Q: What does r2SCAN meta-GGA give for MnGa2S4 [I-4]?
A: The largest atomic moment is 4.21 μB and the magnetisation is 0.00 T.

Q: What does r2SCAN meta-GGA give for ScRh2Si [Fm-3m]?
A: The largest atomic moment is 0.33 μB, the magnetisation is 0.14 T, the size of the spin polarisation at Fermi level is 32 % and the lead of parallel spins over the best other order is 12 meV per magnetic atom.

Q: What does r2SCAN+rVV10 give for FeNi2Pt [P4/mmm]?
A: The largest atomic moment is 3.35 μB, the magnetisation is 1.28 T, the size of the spin polarisation at Fermi level is 54 % and the lead of parallel spins over the best other order is 87 meV per magnetic atom.

Q: What does r2SCAN+U give for Li3Cr2O5 [C2/m] (remark: the magnetic order is undecided)?
A: The largest atomic moment is 2.14 μB, the magnetisation is 0.68 T, the size of the spin polarisation at Fermi level is 100 % and the lead of parallel spins over the best other order is 3 meV per magnetic atom.

Q: What does r2SCAN meta-GGA give for U11N9 [C2/m]?
A: The largest atomic moment is 1.57 μB, the magnetisation is 0.00 T, the size of the spin polarisation at Fermi level is 0.0 % and the lead of parallel spins over the best other order is -7 meV per magnetic atom.

Task: estimate the r2SCAN meta-GGA result for KLaRu2O6 [R32].
Answer: largest atomic moment 1.10 μB, magnetisation 0.39 T, size of the spin polarisation at Fermi level 100 % and lead of parallel spins over the best other order 60.1 meV per magnetic atom

Q: What does DFT (PBE) give for Cs4KMnS4 [C2/c]?
A: The largest atomic moment is 3.27 μB, the magnetisation is 0.00 T and the lead of parallel spins over the best other order is -5 meV per magnetic atom.

Task: estimate the r2SCAN meta-GGA result for Tl3CrO3 [P63/m].
Answer: largest atomic moment 2.30 μB, magnetisation 0.00 T and lead of parallel spins over the best other order -178 meV per magnetic atom

Task: estimate the DFT (PBE) result for Li2Mn3V2Cl12 [P312].
Answer: largest atomic moment 4.34 μB, magnetisation 0.26 T and lead of parallel spins over the best other order -47.8 meV per magnetic atom

Q: What does r2SCAN meta-GGA give for tetragonal NaYbW2O8 [I-4] (remark: the magnetic order is undecided)?
A: The largest atomic moment is 0.94 μB, the magnetisation is 0.08 T and the lead of parallel spins over the best other order is 0.0 meV per magnetic atom.

Q: What does r2SCAN meta-GGA give for KCrBr3 [C2/c]?
A: The largest atomic moment is 3.52 μB, the magnetisation is 0.00 T and the lead of parallel spins over the best other order is -22 meV per magnetic atom.

Q: What does r2SCAN+U give for LiFeRuO4 [Imma]?
A: The largest atomic moment is 3.96 μB and the magnetisation is 0.47 T.